{"compound": "Li2Si2O5", "space_group": "Ccc2", "experiment": "density 2.454 g/cm³ (orthorhombic)", "method": "r2SCAN meta-GGA", "density [g/cm³]": 2.46, "energy above competing phases [meV/atom]": -2, "cohesive energy [eV/atom]": 5.80}
{"compound": "Zr₁₅Co₁₃Bi₁₅", "space_group": "I4̄m2", "method": "r2SCAN meta-GGA", "density [g/cm³]": 9.95, "energy above competing phases [meV/atom]": 26, "cohesive energy [eV/atom]": 4.61, "states at Fermi level [per eV per atom]": 0.05}
{"compound": "magnesium dinitrate", "space_group": "Pa3̄", "experiment": "density 2.3 g/cm³ (cubic, 298 K)", "method": "DFT (PBEsol)", "density [g/cm³]": 2.27, "energy above competing phases [meV/atom]": -151}
{"compound": "CrSnNbO₆", "space_group": "P4₂nm", "method": "r2SCAN meta-GGA", "density [g/cm³]": 5.89, "energy above competing phases [meV/atom]": 31, "cohesive energy [eV/atom]": 5.76}
{"compound": "BiPtTe", "space_group": "P3m1", "experiment": "BiPtTe (maslovite, Pa-3): density 11.81 g/cm³ (calculated from X-ray cell)", "method": "r2SCAN+D4", "density [g/cm³]": 11.33, "energy above competing phases [meV/atom]": 11, "states at Fermi level [per eV per atom]": 0.46}
{"compound": "Na₂₅ZrNb₇O₃₂", "space_group": "P1", "method": "r2SCAN meta-GGA", "density [g/cm³]": 3.83, "energy above competing phases [meV/atom]": 16, "cohesive energy [eV/atom]": 5.00}
{"compound": "VCo₃Cu", "space_group": "R3̄m", "method": "r2SCAN meta-GGA", "density [g/cm³]": 8.77, "energy above competing phases [meV/atom]": 57, "cohesive energy [eV/atom]": 4.55, "states at Fermi level [per eV per atom]": 0.56}
{"compound": "W2Co3Si", "space_group": "P63/mmc", "method": "r2SCAN meta-GGA", "density [g/cm³]": 13.43, "energy above competing phases [meV/atom]": 23, "cohesive energy [eV/atom]": 5.96, "states at Fermi level [per eV per atom]": 0.87}